Calculated properties

ordered PdIn0.25Al0.75 [R-3m] by r2SCAN meta-GGA -> unscreened free-electron (Drude) plasma energy 7.63 eV, smallest eigenvalue of the unscreened plasma frequency tensor 7.30 eV, position of the lowest plasmon resonance 2.26 eV, transparency bandwidth above the plasmon resonance 0.00 eV, −ε_1/ε_2 at 633 nm 3.7, solar-weighted absorptance of an optically thick sample 27 %
Al9Ir2Ba [P6/mmm] by r2SCAN meta-GGA -> unscreened free-electron (Drude) plasma energy 3.25 eV, smallest eigenvalue of the unscreened plasma frequency tensor 2.76 eV, position of the lowest plasmon resonance 13.88 eV, solar-weighted absorptance of an optically thick sample 47 %, fraction of daylight transmitted by a 10-nm-thick film 12 %, hyperbolic bandwidth 0.17 eV
PtPd3Sb [C2/m] by r2SCAN meta-GGA -> unscreened free-electron (Drude) plasma energy 4.61 eV, smallest eigenvalue of the unscreened plasma frequency tensor 3.47 eV, −ε_1/ε_2 at 633 nm 0.34, solar-weighted absorptance of an optically thick sample 36 %, fraction of daylight transmitted by a 10-nm-thick film 28 %, hyperbolic bandwidth 0.00 eV
GaCoBa [P4/nmm] by r2SCAN+rVV10 -> unscreened free-electron (Drude) plasma energy 2.02 eV, smallest eigenvalue of the unscreened plasma frequency tensor 1.54 eV, position of the lowest plasmon resonance 10.12 eV, −ε_1/ε_2 at 633 nm 0.02, solar-weighted absorptance of an optically thick sample 53 %, fraction of daylight transmitted by a 10-nm-thick film 39 %
NbYB4 [P6/mmm] by r2SCAN meta-GGA -> unscreened free-electron (Drude) plasma energy 4.50 eV, smallest eigenvalue of the unscreened plasma frequency tensor 3.47 eV, position of the lowest plasmon resonance 20.33 eV, solar-weighted absorptance of an optically thick sample 45 %, fraction of daylight transmitted by a 10-nm-thick film 23 %, hyperbolic bandwidth 0.00 eV
Ba4SrMg5 [P4/mmm] by r2SCAN meta-GGA -> unscreened free-electron (Drude) plasma energy 3.57 eV, smallest eigenvalue of the unscreened plasma frequency tensor 3.18 eV, position of the lowest plasmon resonance 8.56 eV, −ε_1/ε_2 at 633 nm 0.14, solar-weighted absorptance of an optically thick sample 40 %, fraction of daylight transmitted by a 10-nm-thick film 35 %
AuNiSc2C [P4/mmm] by r2SCAN meta-GGA -> unscreened free-electron (Drude) plasma energy 4.53 eV, smallest eigenvalue of the unscreened plasma frequency tensor 4.12 eV, position of the lowest plasmon resonance 12.04 eV, solar-weighted absorptance of an optically thick sample 46 %, fraction of daylight transmitted by a 10-nm-thick film 31 %, hyperbolic bandwidth 0.00 eV
PdRh4Nb3 [Pmma] by r2SCAN meta-GGA -> unscreened free-electron (Drude) plasma energy 3.15 eV, smallest eigenvalue of the unscreened plasma frequency tensor 2.62 eV, position of the lowest plasmon resonance 10.08 eV, −ε_1/ε_2 at 633 nm 0.00, solar-weighted absorptance of an optically thick sample 35 %, fraction of daylight transmitted by a 10-nm-thick film 13 %